Within r2SCAN meta-GGA, Au2Zr3 (space group P4/mmm, tetragonal) is found to have a net moment of 0.06 μB/atom. allochalcoselite (Cl5Cu6O8PbSe2) was studied in r2SCAN+rVV10, where its net moment equals 0.00 μB/atom. As2Eu2OSr2 (space group I4/mmm, tetragonal) was studied in r2SCAN+rVV10, where its net moment equals 2.00 μB/atom. Within r2SCAN meta-GGA, CeInPt4 (space group F-43m, cubic) is found to have a net moment of 0.00 μB/atom. Within r2SCAN+U, Ni2O5S (space group C2/m, monoclinic) is found to have a net moment of 0.00 μB/atom. Within r2SCAN meta-GGA, CoCu2GaSc4 (space group R-3m, rhombohedral) is found to have a net moment of 0.01 μB/atom. RbK2Cu2Cl7 (space group I4/mmm) was studied in r2SCAN+U+rVV10, where its net moment equals 0.00 μB/atom. LaLiNpO5 (space group C2/c, monoclinic) was studied in r2SCAN meta-GGA, where its net moment equals 0.00 μB/atom. Within r2SCAN meta-GGA, RbBa2PtO4 (space group I4/mmm) is found to have a net moment of 0.00 μB/atom. Within r2SCAN+U+rVV10, TiICl2 (space group P-1) is found to have a net moment of 0.25 μB/atom. Hf5InMn4 (space group P4/mmm, tetragonal) was studied in r2SCAN meta-GGA, where its net moment equals 0.00 μB/atom. Within r2SCAN meta-GGA, LiN2U (space group I4_1/amd, tetragonal) is found to have a net moment of 0.00 μB/atom. Al2Co4La3 (space group C2/m, monoclinic) was studied in r2SCAN meta-GGA, where its net moment equals 0.60 μB/atom. Mn3Rh4Sn (space group I4/mmm, tetragonal) was studied in r2SCAN meta-GGA, where its net moment equals 1.71 μB/atom. Pd3V13 (space group Amm2, orthorhombic) was studied in r2SCAN meta-GGA, where its net moment equals 0.00 μB/atom. Within r2SCAN meta-GGA, Li4O6RuSn (space group C2, monoclinic) is found to have a net moment of 0.17 μB/atom. Within r2SCAN meta-GGA, CGaMn6 (space group R-3, rhombohedral) is found to have a net moment of 0.00 μB/atom. Co3Ir3Nb2 (space group Pmmm, orthorhombic) was studied in r2SCAN meta-GGA, where its net moment equals 0.00 μB/atom. F6InZn (space group R-3, rhombohedral) was studied in r2SCAN meta-GGA, where its net moment equals 0.12 μB/atom. Al4CFe8 (space group Pmm2, orthorhombic) was studied in r2SCAN meta-GGA, where its net moment equals 0.00 μB/atom. Within r2SCAN meta-GGA, Sc5Co4Zn (space group P4/mmm) is found to have a net moment of 0.00 μB/atom. Within r2SCAN+U, Cs2F4NpO2 (space group C2/m, monoclinic) is found to have a net moment of 0.11 μB/atom. Within r2SCAN meta-GGA, Hf4IrMn3 (space group Pmmm, orthorhombic) is found to have a net moment of 0.82 μB/atom. Within r2SCAN meta-GGA, Ba2F8La (space group I4/mmm, tetragonal) is found to have a net moment of 0.09 μB/atom. Within r2SCAN meta-GGA, AlC2Mn4Sn (space group P-6m2, hexagonal) is found to have a net moment of 0.00 μB/atom. Within r2SCAN+rVV10, AgCl6Rb2Yb (space group Fm-3m, cubic) is found to have a net moment of 0.00 μB/atom. CuHfNTi2 (space group P4/mmm, tetragonal) was studied in r2SCAN meta-GGA, where its net moment equals 0.00 μB/atom. Within r2SCAN+U, Br6KLiU (space group P-31c, trigonal) is found to have a net moment of 0.22 μB/atom. InLa5Mg2 (space group I4/mmm, tetragonal) was studied in r2SCAN meta-GGA, where its net moment equals 0.00 μB/atom. Within r2SCAN+U, CsF6Mn2 (space group Imma, orthorhombic) is found to have a net moment of 1.00 μB/atom. Within r2SCAN+U, Cs3Nb2O8Pu (space group P-3m1, trigonal) is found to have a net moment of 0.00 μB/atom. Li3CeNp2S6 (space group C2/m) was studied in r2SCAN meta-GGA, where its net moment equals 0.75 μB/atom.